{"compound": "HfPd6In", "space_group": "P4/mmm, tetragonal", "system": "neutral indium-on-palladium antisite (InPd) (next to 4 In and 8 Pd), 32-atom cell", "method": "r2SCAN", "density of states within about 0.4 eV of the Fermi level [states/eV per atom]": 0.184}